Formula & Space group & System & Theory & Remark & Result \\
\hline
the gas-phase abstraction Nb(CH3)3Cl2 + CH3 → Nb(CH2)(CH3)2Cl2 + CH4 & - & - & PW6B95-D3(BJ)//ωB97X-D3(BJ) & the same calculation in ωB97M-V missed its lab check on activation energies & enthalpy of activation at 298 K (doublet pathway, from separated reactants) 21.2 kJ/mol \\
bare Cu(110) & - & reaction Ti(NMe2)4 → Ti(NMe2)3* + NMe2* (dissociative adsorption), 1.08 nm² cell & transition-state theory on r2SCAN+rVV10 & this method missed its lab check on barriers; a structure isn't fully relaxed; crowded by its periodic images & log10 k$_{ads}$→TS (k in s⁻¹) at 100 °C 3.0; log10 k$_{ads}$→TS (k in s⁻¹) at 200 °C 5.1; log10 k$_{ads}$→TS (k in s⁻¹) at 300 °C 6.4; log10 k$_{ads}$→TS (k in s⁻¹) at 400 °C 7.4 \\
tantalum mononitride (TaN) & Fm$\bar{3}$m & substrate-free layer, 1.14 nm thick, parallel to the (111) plane, conduction along [10$\bar{1}$] at 300 K, 9 layers of atoms, each face ending in tantalum & RPBE on rescaled r2SCAN geometries & not checked against measurements & ballistic conductance per unit width 14.1 G₀/nm; ballistic conductance per unit cross-sectional area 0.945 ×10¹⁵ S/m²; ballistic conductance per unit area relative to bulk 0.585; bulk-normalized conductivity (CRTA, same τ as bulk) 0.343 \\
non-crystalline In–Ga–Zn oxide with [In]:[Ga]:[Zn] = 5:1:6 & - & O atom (bonded to 3 In and 1 Ga; 3.87 Å from the defect) at an O vacancy (charge 0; the missing O was bonded to 3 In; nearest metals In at 1.5 Å, In at 2.2 Å, In at 2.6 Å, In at 3.5 Å and Zn at 3.5 Å) & r²SCAN & not checked against measurements; a learned potential made the glass; includes a lasting rearrangement of the glass; with the core hole its sign may differ & initial-state contribution to the O 1s binding energy shift from the average over O atoms in the defect-free film 0.30 eV; O 1s BE shift (initial state only, same atom, defective minus pristine) -0.10 eV \\
amorphous In-Ga-Zn oxide (In:Ga:Zn = 2:1:2) & - & In atom (neighbours O at 2.11, 2.11, 2.12, 2.21 and 2.24 Å; nearest metal Ga at 2.97 Å; 4.84 Å from the defect) at an O vacancy with one H 3.3 Å away (charge 0; as H on metal; the missing O was bonded to 1 In, 1 Ga and 1 Zn; the metals nearest to the vacant site are In at 1.7 Å, Zn at 2.1 Å, In at 2.2 Å, Ga at 3.4 Å and In at 3.5 Å) & HSE06 on r2SCAN geometries & a learned potential made the glass; this form is never the stable one in HSE06 & s-channel spin population in the atom's projector augmented-wave sphere 0.002 electrons; n$_{p}$↑ − n$_{p}$↓ within the atomic PAW sphere 0.001 electrons; spin-up minus spin-down d occupation in the atom's PAW sphere 0.001 electrons \\
a free-standing (010) film of 6 cation layers cut from polar orthorhombic (Pca21) ZrO2 & - & polar axis c, 2×1 cell, bare, doped with 1 Al for Zr and 1 interstitial H per 54 Å² cell, dopants in the outermost cation layer & one-shot HSE06 on r2SCAN+rVV10 orbitals and geometries & not checked against measurements; the k-mesh can miss a band edge & ionization potential (IP) at the face nearest the dopants 7.86 eV; ionization potential on the side away from the dopants 8.76 eV; χ (dopant-side surface) 2.60 eV; surface electron affinity on the side of the slab furthest from the dopant atoms 3.50 eV; theoretical band gap (counting any surface states) 5.26 eV \\
interstitial H in amorphous In-Ga-Sn oxide (In:Ga:Sn = 1:1:1) & - & mean over sites & r²SCAN & a learned potential made the glass; not checked against measurements; leaves out levels buried in the valence band, so may be too shallow; some of its traps are shallow in r2SCAN, and may ionise in a larger cell & filled KS level relative to the conduction band edge, charge state -1, as a hydroxyl next to two trapped electrons -0.32 eV \\
Ga$_{2}$O$_{3}$ in the amorphous state & - & O atom (bonded to 3 Ga; 2.65 Å from the defect) at an O vacancy holding one H (charge +1; as H on metal; the missing O was bonded to 3 Ga; nearest metals Ga at 1.9 Å, Ga at 2.2 Å, Ga at 2.6 Å, Ga at 2.7 Å and Ga at 2.9 Å) & HSE06 on r2SCAN geometries & such values missed their lab check; a learned potential made the glass & C_Q(¹⁷O) 5.32 MHz \\
m-zirconium oxide & - & defect pair of a Ta substitutional on Zr and an O vacancy defect, charge 0, spin 1/2, on the O site with 4 Zr at a mean 2.21 Å, about C1 symmetry, nucleus: Zr with 7 O at 2.04 to 2.27 Å, 3.58 Å from the atom with the most spin & HSE & hardly checked against measurements for such a metal; the isotropic part lacks core polarization & ⁹¹Zr anisotropic hyperfine coupling constant b (A∥ = a + 2b) 0.45 MHz \\
amorphous In-Ga-Zn oxide (In:Ga:Zn = 2:3:1) & - & H atom (of a hydroxyl; nearest O at 0.984 and 1.78 Å; its O has Zn at 1.99 Å (which has 5 O), In at 2.12 Å (5 O)) at interstitial H (charge -1; as a hydroxyl; nearest metals Zn at 2.4 Å, Ga at 2.6 Å, In at 2.7 Å, In at 2.8 Å and Ga at 3.0 Å) & HSE06 on r2SCAN geometries & such values missed their lab check, which had only other elements; a learned potential made the glass; it may ionize in a larger cell; metals trap two of the electrons, and in HSE06 such forms are almost never as stable as charge +1 & ²H quadrupole coupling C_Q (eQV_zz/h) 0.234 MHz; electric-field-gradient (EFG) asymmetry η 0.07 \\
reaction Rh(C2H4)(Cp)* → Rh(C2H4)* + (Cp)* on Rh(100) & - & - & optB88-vdW//rev-vdW-DF2 & this method puts whole depositions too far uphill; a bond is so stretched that an adsorbate may be little more than its pieces; a pose with a barely broken bond is lower & reaction energy at infinite separation of the adsorbed species -0.39 eV \\
SrTiO$_{3}$/SrZrO$_{3}$ superlattice (perovskite structure, (110) orientation) & - & alternating 1 and 3 cation layers, zero stress, space group P21, pseudocubic axes with a ≤ b & PBEsol on r2SCAN+rVV10 geometries & not checked against measurements & ⟨Z*$_{aa}$⟩ of Sr 2.51 e; mean Born effective charge Z*$_{bb}$ of Sr 2.51 e; mean Sr Born charge Z* parallel to the c axis 2.49 e; ⟨Z*$_{aa}$⟩ of Ti 6.00 e; mean Born effective charge Z*$_{bb}$ of Ti 5.98 e; mean Ti Born charge Z* parallel to the c axis 5.10 e \\
ZrCl$_{4}$ adsorption complex on clean Ni(100) & - & undissociated, 1.04 molecules/nm² & rev-vdW-DF2 & the same calculation in r2SCAN+rVV10 missed its lab check & E$_{ads}$ (negative for stable adsorption) -2.67 eV \\
oxygen-vacancy–nitrogen complex near the interface of o-Hf$_{0.5}$Zr$_{0.5}$O$_{2}$(100) grown on a-Al$_{2}$O$_{3}$ & - & in the amorphous Al$_{2}$O$_{3}$, 0.7 Å away from interface 1 & HSE & one site in one model; not checked against measurements & binding energy of N relative to a free N atom (positive if bound), charge state 0 before and after binding 5.78 eV; binding energy (positive if bound) relative to a free N atom (Fermi level at the CBM of orthorhombic Hf0.5Zr0.5O2) 8.93 eV \\
YSi & Cmcm & randomly placed Si atoms on Y sites, 6.2 per 100 lattice sites, or 12% of the Y sites, atoms at rest, averaged over directions & PBEsol + Kubo-Greenwood & many defects may have changed form on relaxing & ρ$_{0}$ 141 μΩ-cm; residual resistivity per unit defect concentration 23 μΩ cm per % of sites \\
gas-phase ion-pair formation e⁻ + GaH(NMe2)2 → GaH(NMe2)⁻ + NMe2⁺ (rearranged) + e⁻ & - & - & ωB97M-V//ωB97X-D3(BJ) & not checked against measurements & thermodynamic threshold (T = 0 K) 7.58 eV \\